Calculated properties

crystal; case; method; remark; result
GaN (P63mc) with Mg on 6.25% of the Ga sites (2.7×10²¹ cm⁻³); periodic array of neutral dopants, at the undoped r2SCAN lattice, no spin-orbit coupling; LAK on r2SCAN geometries; not checked against measurements; "E_F depth below E_V (undoped host in the RBA, same hole density p) 0.266 eV; density of states at E_F with the host bands unperturbed and E_F shifted to give the same hole concentration 1.6e+22 per eV per cm³"
a-InGaZnO4 model prepared by cooling at 3 K/ps; "O atom (neighbours Ga at 1.91 Å (which has 3 O), Ga at 1.99 Å (5 O), Zn at 2.04 Å (4 O), Zn at 2.09 Å (4 O); 2.94 Å from the defect) at an O vacancy (charge +1; the missing O was bonded to 2 Ga and 1 Zn; nearest metals Ga at 1.8 Å, Zn at 2.0 Å, Ga at 2.6 Å, Ga at 3.0 Å and Zn at 3.5 Å)"; r²SCAN; "a learned potential made the glass; this form is never the stable one in HSE06"; "atomic s spin population ρ_s in the PAW sphere 0.005 electrons; p contribution to the atom's net spin in its projector augmented-wave (PAW) sphere 0.040 electrons"
CoH(PF2)(PF3) adsorbed on Al/Co-terminated CoAl(110); -; rev-vdW-DF2; -; Co–H bond distance in the adsorbate 1.68 Å
transition state in the aqueous oxidation of the Ge-Sn bond of GeH3-SnH3 (a cluster model of GeSn) by H2O2; "3 further explicit waters, etchant at 1 mol/L, one-step oxidation; at this point: Ge-O forms, Sn-O forms, Ge-Sn breaks and O-O breaks"; B3LYP-D4/C-PCM; -; "length of the Ge–Sn bond to the leaving group 2.718 Å; unsigned wavenumber of the imaginary mode 482 cm⁻¹; bond-forming Ge–O distance 2.485 Å; angle between the forming bond and the leaving-group bond 54 degrees"
gas-phase dissociative electron attachment e⁻ + Ni(CO)3(OH2) → Ni(CO)2(OH2)⁻ (as loosely held pieces) + CO; -; B2GP-PLYP-D3(BJ)//ωB97X-D3(BJ); "not checked against measurements; the double hybrid and the other functionals disagree; spin-contaminated"; 0 K thermochemical threshold energy 3.05 eV
gaseous SnH2(OH)2; name: dihydridodihydroxotin; binary-encounter-Bethe (BEB) theory on Hartree-Fock orbitals with an ωB97M-V threshold; not checked against measurements; "peak electron-impact TICS 7.65 Å²; energy of the electron-impact ionisation cross-section maximum 80 eV"
clean monoclinic HfO2(-111) surface; "surface O atom (bonded to 2 Hf, and to Hf of the adsorbate; 0.1 Å above the adsorbate-free surface's top heavy atom) beside intact adsorbed Hf(NMe2)4, coverage = 0.76/nm2"; HSE06 ΔSCF on r2SCAN+rVV10 geometries; its lab check passed, but had no case like this; "BE(O 1s) relative to E_vac of the surface prior to adsorption (single-line experimental calibration) 534.78 eV; XPS chemical shift of O 1s from the substrate component -0.70 eV"
one Cs atom on a free-standing graphene monolayer with a divacancy and 4 substitutional O at its rim; at the site where it adsorbs; r2SCAN+rVV10; the spin state depends on the k-mesh; "Hirshfeld-partitioned spin magnetization on Cs 0.00 μ_B; net magnetic moment (spin) 0 μ_B"